First-principles data

AlKFr₂Cl₆ [No. 225]; r2SCAN meta-GGA; formation energy -2.11 eV per atom